Computed values

compound  symmetry  system  theory  remark  result
IGZO  P2/m  H interstitial adjacent to a W atom occupying an In lattice site, ordered cation arrangement, at the In site with 6 O nearest neighbours, mean distance 2.19 Å, net magnetization 1 μB in charge state +3 and 2 μB in charge state +2  DD-r2SCAN  the pair isn't bound at some charges  transition level above valence band (+3/+2) 2.83 eV; transition level below conduction band (+3/+2) 1.25 eV
gaseous MnOCl⁺  -  sextet, rearranged, cation of: chlorooxomanganese  B2GP-PLYP-D3(BJ)//ωB97X-D3(BJ)  the quartet is spin-contaminated, so the true gap may differ much; a ground state's spin is unsure  electronic energy of the quartet relative to the sextet 0.58 eV
RuAl(110) surface carrying 8.0 adsorbed hydrogen atoms per nm², with no adsorbates beforehand  -  surface unit cell of 1.00 nm²  r2SCAN+rVV10  r2SCAN+rVV10's magnetism here may be an artefact; this method missed its lab check on level shifts  work function 4.92 eV; change in work function from the unmodified surface 0.09 eV
SiOC(CH3)(CHC(CH3)(O)) adsorbed on Mo(321)  -  -  optB88-vdW//rev-vdW-DF2  the same calculation in rev-vdW-DF2 missed its lab check  formation energy (against CH4(g), H2O(g), SiH4(g) and H2(g)) 0.84 eV
alpha-quartz silica  P3_221  P atom occupying an O lattice site, net magnetization 0 μB (q = +3), 1 μB (q = +2)  HISS  it has rearranged away from the named sites; one charge is never the lowest (negative U); an unsure charge correction; this method missed its lab check  transition level above valence band (+3/+2) 1.83 eV; transition level below conduction band (+3/+2) 7.14 eV
amorphous InZnO_x (In/Zn = 1/3)  -  O atom (bonded to 1 In and 3 Zn; 2.85 Å from the defect) at an O vacancy holding one H (charge -1; as H on metal; the missing O was bonded to 4 Zn; nearest metals Zn at 1.3 Å, Zn at 1.7 Å, Zn at 1.7 Å, Zn at 2.8 Å and In at 3.3 Å)  r²SCAN  such values missed their lab check; a learned potential made the glass; it may ionize in a larger cell; metals trap two of the electrons, and in HSE06 such forms are almost never as stable as charge +1; includes a lasting rearrangement of the glass  quadrupole coupling C_Q of ¹⁷O 2.33 MHz; field-gradient asymmetry η 0.41
Si(110) slab with the remaining surface sites capped by H atoms  -  reaction Si2H5* + H* → SiH2* + SiH4(g) (elimination from an adsorbed fragment; the group's SiH3 leaves with the other site's H, and its Si atom bonds to that site) at two bonded surface atoms (Si-Si2H5 and Si-H), 1.25 nm² surface cell  transition-state theory on RPBE//r2SCAN+rVV10  not checked against measurements; a lower path may exist  log10 of the rate constant of crossing the barrier in s⁻¹ (400 °C) -8.1; log10 of the rate constant of crossing the barrier in s⁻¹ (600 °C) -3.3; log10 of the rate constant of crossing the barrier in s⁻¹ (800 °C) -0.2; log10 of the rate constant of crossing the barrier in s⁻¹ (1000 °C) 1.9
Bi_i in amorphous Al2O3  -  q = +2, E_F = E_g/2 above the VBM, average of the lowest-energy sites of all cells  DD-PBE0 on r2SCAN geometries  not checked against measurements; a learned potential made the glass  solution energy (against a free Bi atom) 0.32 eV
subsurface interstitial H under the Ru/Si-terminated CsCl-type RuSi(110) surface  -  energetically most favourable site 2.15–4.3 Å into the slab, at 1.4 H atoms per square nanometre  rev-vdW-DF2  -  height of H above the clean surface's top atoms -2.74 Å; distance from H to the nearest Ru 1.68 Å; distance from H to the nearest Si 1.86 Å; Bader charge of H -0.35 e
gaseous InMe(nPr)⁻  -  singlet, anion of: methyl(propyl)indium  ωB97X-D3(BJ)  -  shortest In-C distance (center to ligand) 2.291 Å; longest In-C distance (center to ligand) 2.298 Å; C-In-C angle 94 degrees
hexagonal rhenium diboride  -  no grain boundaries, completely diffuse surface scattering, orientation average  r2SCAN + a Boltzmann size-effect model  not checked against measurements; its bulk resistivity comes from a calculation that missed its lab check  square-wire resistivity at 295 K (5 nm wide) 38.3 μΩ cm; square-wire resistivity at 295 K (10 nm wide) 23.7 μΩ cm; square-wire resistivity at 295 K (20 nm wide) 16.3 μΩ cm; square-wire resistivity at 295 K (50 nm wide) 11.9 μΩ cm
gas-phase electron-impact dissociative ionization TaH2Cl + e⁻ → Cl⁺ + TaH2 + 2e⁻  -  -  B2GP-PLYP-D3(BJ)//ωB97X-D3(BJ)  not checked against measurements; a ground state's spin is unsure  thermochemical threshold energy at 0 K 18.19 eV
tetragonal (P42/nmc) Hf0.5Zr0.5O2:V,N with V at a cation-site fraction of 6.25% and N at an anion-site fraction of 3.12%  -  fully relaxed Hf15Zr15V2O62N2 supercell, one special quasi-random structure  LDA  the same calculation in r2SCAN+rVV10 missed its lab check; the cell is held, and may deform if free  mean static permittivity (at fixed strain) 51.8; lowest principal static permittivity (at fixed strain) 20.8; middle principal static permittivity (at fixed strain) 52.0; highest principal static permittivity (at fixed strain) 82.6
cadmium telluride  F-43m  fully relaxed (111)[11-2] shear deformation  r²SCAN  -  stiffness of the softest long-wavelength acoustic wave (at 45.5% shear strain) 1.7 GPa
rutile TiO2 supercell (8 formula units) with 3 Ge substituting for Ti  -  one quasi-random cell, stress-free, space group C2/m, the ideal rutile cell's axes a ≤ b  PBEsol  not checked against measurements  lattice constant a 4.532 Å; lattice constant b 4.532 Å; lattice constant c 2.930 Å; volume per formula unit 30.09 Å³; largest deviation of a cell angle from 90° 0.3 degrees
PtAl  P2_13  isolated 0.98 nm thick (100) slab, 8 atomic layers, both surfaces Al/Pt-terminated and cut 0.92 Å above the next Al/Pt plane, T = 300 K, transport along the lower-conductivity in-plane <100> direction  PBEsol + non-self-consistent spin-orbit coupling on rescaled r2SCAN geometries  not checked against measurements  ballistic conductance per width (Fermi level shifted by -0.2 eV) 4.19 G₀/nm; ballistic conductance per width (Fermi level shifted by -0.1 eV) 4.81 G₀/nm; ballistic conductance per width (Fermi level shifted by +0.1 eV) 4.74 G₀/nm; ballistic conductance per width (Fermi level shifted by +0.2 eV) 4.64 G₀/nm
oxygen dangling bond (two aluminum neighbors) with added hydrogen close to the interface of amorphous Al2O3 on single-layer MoS2  -  within non-crystalline Al2O3, 1.7 Å from interface no. 1  HISS  one site in one model; a lower structure may be missing; not checked against measurements  passivation reaction energy (negative if exothermic) exchanging atoms with H2 molecules (Fermi level at mid-gap of monolayer MoS2) -2.51 eV
hafnium nitride  Fm-3m  random substitution of nitrogen by hydrogen, defect-to-lattice-site ratio 2.9:100, corresponding to 6% of the nitrogen positions  PBEsol  -  typical distance from H to the nearest H 4.74 Å; typical distance from H to the nearest N 3.17 Å; typical distance from H to the nearest Hf 2.24 Å; typical distance from N to the nearest N 3.15 Å; typical distance from N to the nearest Hf 2.23 Å; typical distance from Hf to the nearest Hf 3.15 Å
the reaction SiCl3N(CH3)2* → SiCl2N(CH3)2* + Cl* on Si-terminated PtSi(011) (axes b < a < c)  -  -  harmonic transition-state theory on optB88-vdW//rev-vdW-DF2  the same calculation in rev-vdW-DF2 missed its lab check on barriers  log10 of the forward rate constant in s⁻¹ (200 °C) 5.9; log10 of the forward rate constant in s⁻¹ (300 °C) 7.1; log10 of the forward rate constant in s⁻¹ (400 °C) 7.9; log10 of the backward rate constant in s⁻¹ (300 °C, per site at unit coverages) -5.4; log10 of the reaction probability per collision from the gas (300 °C) -3.6
titanium disilicide  P6_222  γ-line for a rigid shift of 1/3[2-1-10] on the (01-10) plane, interplanar spacing 0.66 Å at the slip plane  PBEsol on r2SCAN geometries  not checked against measurements  unstable stacking fault energy (relaxed only along the normal) 2320 mJ/m²
amorphous indium gallium zinc oxide with an atomic ratio of In:Ga:Zn = 1:3:6  -  O vacancy holding one H (charge 0; as H on metal; the missing O was bonded to 1 In, 2 Ga and 1 Zn; nearest metals Ga at 1.7 Å, Ga at 1.9 Å, Zn at 1.9 Å, In at 2.6 Å and Ga at 3.2 Å)  HSE06 on r2SCAN geometries  not checked against measurements; a learned potential made the glass; this form is never the stable one in HSE06  standard deviation of the whole ESR pattern from In, Ga and H hyperfine splittings 69.3 mT; standard deviation of the whole ESR pattern from In, Ga and H hyperfine splittings (without the nucleus that adds most) 43.2 mT; participation ratio of the spin (as a share of a cell of about 150 atoms) 0.052
bare (111) face of copper  -  tetrakis(dimethylamido)zirconium adsorbed on a full inhibitor layer of acetic acid (bound by AcOH → C2H3O2* + ½ H2; 6.7 per nm²), less one molecule per cell,, 1.48 nm² surface unit cell  r2SCAN+rVV10  -  shortest distance from the molecule's H to the surface's Cu 2.80 Å; height of the precursor's Zr above the undisturbed layer's top heavy atom 2.4 Å; net Bader charge of the adsorbed molecule 0.02 e
F_O in a-Ga2O3  -  O site, originally CN = 4 with r(O–Ga) = 1.86, 1.94, 2.05, 2.08 Å  HISS  a learned potential made the glass; not checked against measurements; one site in one model; the ion has left its site, so it's more like an interstitial near a neutral vacancy; a lower form of another sort isn't counted  transition level below conduction band (+1/-1) 0.20 eV
alpha-AlF3(11-20)  -  ligand transfer F* + Si(CH3)4 → CH3* + SiF(CH3)3, which hands CH3 to a top Al atom (originally bonded to 5 F), surface unit cell of 1.39 nm²  transition-state theory on r2SCAN+rVV10  this method missed its lab check on barriers  log10 of the rate constant of crossing the barrier in s⁻¹ (from the adsorbed state, 150 °C) -0.2; log10 of the rate constant of crossing the barrier in s⁻¹ (from the adsorbed state, 250 °C) 2.2; log10 of the rate constant of crossing the barrier in s⁻¹ (from the adsorbed state, 350 °C) 3.9
baddeleyite-type hafnium oxide  -  Ag atom occupying a Hf lattice site, net magnetization 1 μB (q = -2), 0 μB (q = -3)  HISS  the host also self-traps holes; such values missed their lab check  vertical emission energy if radiative (hole capture at charge -3) 2.32 eV; vertical photoionization energy (hole release from charge -2) 4.93 eV
vacant O site near the boundary between non-crystalline SiO2 and non-crystalline InGaZnO4 (model 2)  -  within non-crystalline InGaZnO4, 3.2 Å from interface no. 1  r²SCAN  one site in one model; shallow levels aren't counted; a nearby site is lower; a lower state of another sort isn't counted; a lower structure may be missing  stable charge with the Fermi level at the VBM of amorphous InGaZnO4 2 e; stable charge with the Fermi level at the CBM of amorphous InGaZnO4 0.00 e
ruthenium  P6_3/mmc  isolated 2.35 nm thick (0001) slab, 11 ML, T = 300 K, I ∥ [11-20]  PBEsol on rescaled r2SCAN geometries  not checked against measurements  ballistic conductance per width (Fermi level shifted by -0.2 eV) 44.6 G₀/nm; ballistic conductance per width (Fermi level shifted by -0.1 eV) 44.6 G₀/nm; ballistic conductance per width (Fermi level shifted by +0.1 eV) 48.8 G₀/nm; ballistic conductance per width (Fermi level shifted by +0.2 eV) 49.4 G₀/nm
the gas-phase dissociative electron attachment e⁻ + BBr2 → BBr⁻ + Br  -  -  B2GP-PLYP-D3(BJ)//ωB97X-D3(BJ)  not checked against measurements  thermochemical threshold energy at 0 K 2.65 eV
adsorbate-free Rh (111) facet  -  surface Rh atom (bonded to 9 Rh, and to Cl of the adsorbate; level with the adsorbate-free surface's top heavy atom; one of 3 alike) beside reacted ClF3 (split into Cl (on Rh) and 3 × F (on Rh)), coverage = 1.01/nm2  r2SCAN on r2SCAN+rVV10 geometries  other products may be lower  Bader charge of Rh (ground state) 0.09 e; Bader charge of Rh (with the core hole, counting its charge) -0.04 e; range of the initial-state Rh 3d5/2 shifts over the like atoms (highest less lowest) 0.12 eV
the reaction Rh(CH2CHCH2)(CH2CHCH)* → Rh(CH2CHCH2)* + CH2CHCH* on Si-terminated MnP-type RhSi(011) (axes b < a < c)  -  -  rev-vdW-DF2  the saddle has no imaginary mode on a rigid slab; the barrier may be too low, as DFT didn't follow the whole path  Rh-C distance in the transition state (breaking bond) 3.22 Å; net Bader charge on the adsorbate in the transition state -2.12 e; zero-point correction to the forward barrier -0.04 eV
isolated neutral Fe–Re atom pair  -  lowest-lying state found, central collision (b = 0), energy in the centre-of-mass frame  scalar-relativistic MP2  not checked against measurements; lacks spin-orbit coupling, which matters here  distance of closest approach (at 100 eV) 1.048 Å
amorphous Si3N4 with 4.3 NH2 and 4.3 NH per 100 Å² of surface  -  reaction [C6H5S]* + Mo(CO)6 → [C6H5S]Mo(CO)5* + CO at a full inhibitor layer of benzenethiol (bound by PhSH + NH2* → C6H5S* + NH3; 3.4 per nm²), 1.16 nm² surface unit cell  rev-vdW-DF2//r2SCAN+rVV10  not checked against measurements; its edge-sharing tetrahedra may be unusually reactive; one patch of a glass that a learned potential made; the separated products may be too high; the slab has a lower form  reaction energy (from the separated reactants to the separated products) 1.90 eV